Simulation summary

Task: estimate the r2SCAN result for half-Heusler NiZrGe.
Answer: density 7.36 g/cm3, E$_{compound}$ − E$_{competing}$ phases -96 meV atom⁻¹ and cohesive energy E$_c$ 5.60 eV per atom

Q: What does r²SCAN+U give for Bi2FeScO6 (P21)?
A: The density is 7.82 g/cm3 and the E$_{compound}$ − E$_{competing}$ phases is 32 meV atom⁻¹.

Task: estimate the r²SCAN+rVV10 result for Ga$_8$In$_4$Zn$_2$Li$_6$Se$_{12}$S$_5$ (#156).
Answer: density 4.51 g/cm3, E$_{compound}$ − E$_{competing}$ phases 40 meV atom⁻¹ and cohesive energy E$_c$ 3.45 eV per atom

Task: estimate the r²SCAN+U result for Ag$_2$Ni$_3$Mn$_3$FePdAs$_2$O$_{24}$P$_4$ (#5).
Answer: density 4.91 g/cm3 and E$_{compound}$ − E$_{competing}$ phases 27 meV atom⁻¹